r²SCAN+U run on V5O9 in P1 finished: hole mass m_h at 11° off the b-axis = 1.6 m_e, valence-band hole effective mass at an angle of 7° to a = 2.8 m_e
r2SCAN run on PtSSn in P213 finished: G-modulus = 66.3 GPa, modulus of elasticity = 169 GPa, Poisson ratio (ν) = 0.27, D_calc = 9.81 g/cm3, inverse volume compressibility = 124 GPa, universal anisotropy index A^U = 0.14; vs experiment: PtSSn (orthorhombic): density 10.06 g/cm³ (X-ray density)
r²SCAN+rVV10 run on BaCl4Pb in P4/mmm finished: ΔE(VB1–VB2) = 0.61 eV
r2SCAN run on Ge4La2MnRh3 in P-4m2 finished: La 5d projected DOS at the Fermi level (states/eV per La atom) = 0.67, La 4f projected DOS at the Fermi level (states/eV per La atom) = 0.089, Mn 3d projected DOS at the Fermi level (states/eV per Mn atom) = 0.51, Rh 4d projected DOS at the Fermi level (states/eV per Rh atom) = 0.58, Ge 4s projected DOS at the Fermi level (states/eV per Ge atom) = 0.030, Ge 4p projected DOS at the Fermi level (states/eV per Ge atom) = 0.44
r²SCAN+rVV10 run on Dy2Na3Te6Tm in C2/m finished: b-axis hole effective mass = 0.36 m_e, effective hole mass parallel to a = 0.36 m_e, out-of-plane hole effective mass (⊥ ab) = 2.5 m_e
r2SCAN run on Nb5PtTa2 in I4/mmm finished: theoretical bandgap = 0.00 eV
r²SCAN+rVV10 run on Cs2RuCl5F in I4mm finished: conduction-band effective mass = 40.00 m_e
r2SCAN run on Ga3RhSi2Y3 in P-62m finished: shortest Rh–Ga distance = 2.66 Å, shortest Ga–Si distance = 2.68 Å, shortest Y–Rh distance = 2.84 Å